Computed values

| compound | system | theory | remark | ⟨ICOHP⟩ of F–C bonds, added F bound to 1 C [eV] | mean ICOBI per F–C bond, added F with 1 C neighbours |
|---|---|---|---|---|---|
| diamond(100)-(2×1), with one H on each dimer atom, after replacing 1.0 H per nm² by F | 1.01 nm² cell | r2SCAN+rVV10 | from a provisional projection | -11.18 | 0.84 |